First-principles data

DFT (LDA) predicts that a neutral Cd vacancy in CdIn2Se4 (space group P-42m) (28-atom cell) has a net spin magnetic moment per cell of 1.998 μ_B and a max. atomic spin moment m_s of 0.204 μ_B.

DFT-PBE predicts that Ga2AlInO6 (gallium aluminum indium oxide) (space group R3) has an electron effective mass of 0.25 m_e.

DFT-PBE gives LiSbSeS (space group Cc) a calculated band gap of 0.00 eV.

DFT-PBE gives the (010) surface of W4Mo (space group Fmmm) (4.5 Å film) an average distance from each atom to its closest neighbor of 2.597 Å, a z_max − z_min of the slab's atomic positions of 2.105 Å and a minimum interatomic distance of 2.541 Å.